Sr2Au3Zn2 (Cmcm) | r²SCAN | elastic constant C<sub>44</sub> 13.8 GPa | elastic constant C<sub>55</sub> 40.5 GPa | elastic constant C<sub>66</sub> 11.6 GPa
ThMn<sub>2</sub>Si<sub>2</sub> (I4/mmm) | r²SCAN | elastic constant C<sub>11</sub> 202 GPa | elastic constant C<sub>12</sub> 74.9 GPa | elastic constant C<sub>13</sub> 57.3 GPa | elastic constant C<sub>33</sub> 174 GPa | elastic constant C<sub>44</sub> 88.8 GPa | elastic constant C<sub>66</sub> 89.4 GPa
CaMgPt<sub>2</sub>P<sub>2</sub> (Pmc2<sub>1</sub>) | r²SCAN | elastic constant C<sub>44</sub> 90.1 GPa | elastic constant C<sub>55</sub> 29.0 GPa | elastic constant C<sub>66</sub> 7.3 GPa
ZnScCrO4 (Imma) | r²SCAN+U | elastic constant C<sub>44</sub> 93.2 GPa | elastic constant C<sub>55</sub> 91.1 GPa | elastic constant C<sub>66</sub> 60.9 GPa
PtZn<sub>4</sub> (I4/m) | r²SCAN | elastic constant C<sub>16</sub> -4.4 GPa
MoPt2-type WPt<sub>2</sub> | r²SCAN | elastic constant C<sub>11</sub> 527 GPa | elastic constant C<sub>12</sub> 259 GPa | elastic constant C<sub>13</sub> 149 GPa | elastic constant C<sub>22</sub> 468 GPa | elastic constant C<sub>23</sub> 244 GPa | elastic constant C<sub>33</sub> 552 GPa
BaSr2As4 (Fdd2) | r²SCAN+rVV10 | elastic constant C<sub>44</sub> 21.7 GPa | elastic constant C<sub>55</sub> 20.3 GPa | elastic constant C<sub>66</sub> 27.8 GPa
Ca<sub>2</sub>Pt<sub>3</sub>GaSi<sub>4</sub> (P-4m2) | r²SCAN | elastic constant C<sub>11</sub> 178 GPa | elastic constant C<sub>12</sub> 70.7 GPa | elastic constant C<sub>13</sub> 111 GPa | elastic constant C<sub>33</sub> 199 GPa | elastic constant C<sub>44</sub> 39.0 GPa | elastic constant C<sub>66</sub> 26.6 GPa